[HSE06-D3(BJ)//r2SCAN+rVV10 with a ωB97M-V cluster correction] α-cristobalite SiO2(101) with a single-silanol surface concentration of 4.9 × 10¹⁴ cm⁻², reaction O-Si(NMe2)3* + H2O → O-Si(NMe2)2(OH)* + HNMe2 (co-reactant's ligand exchange; following O-H* + Si(NMe2)4 → O-Si(NMe2)3* + HNMe2; the grafted Si is bonded to one O of the surface), A_cell = 1.63 nm² (remark: not checked against measurements): adsorption energy before reaction (negative if bound) = -0.67 eV, reaction energy (from the separated reactants to the separated products) = -0.41 eV, reaction energy (from the separated reactants to the adsorbed products, before desorption) = -0.82 eV, desorption energy of the gaseous product = 0.41 eV
[RPBE//r2SCAN+rVV10] Ge(111) with a full layer of H, one on each top Ge atom, etch step (*Ge)SiHCl2 + H(g) → *Ge• + SiH2Cl2(g) (H• breaking the last Si-Ge back bond, from the Si side), 1.25 nm² slab cell (remark: not checked against measurements): adsorption energy before reaction (negative if bound) = 0.06 eV, reaction energy (from the separated reactants to the separated products, at the best site found) = -1.69 eV
[rev-vdW-DF2//r2SCAN+rVV10] β-Si3N4(0001) passivated by 6.0 NH2 and 6.0 NH per nm², etch step (*N)HfF3 + HCl(g) → *NH + HfClF3(g) (HCl breaking the last Hf-N back bond; once the site has reacted with 2 HF; Hf in place of the reacting Si atom; the site also has a dative bond to *NH2), 1.50 nm² slab cell (remark: not checked against measurements; a proton is already shared or passed in the adsorbed state): adsorption energy before reaction (negative if bound) = -0.99 eV
[rev-vdW-DF2//r2SCAN+rVV10] Si(111), with one H on each top Si atom, etch step Cl2(g) → Cl (on a further Si) + Cl (on a further Si), with the surface's Si-Si and Si-Si parted, and Si-H formed (the first reaction of Cl2 near the Si-Si back bond of (*Si)SiCl3; once the site has reacted with 2 HCl), 1.15 nm² cell (remark: not checked against measurements): adsorption energy before reaction (negative if bound) = -0.25 eV, reaction energy (from the separated reactants to the product) = -0.81 eV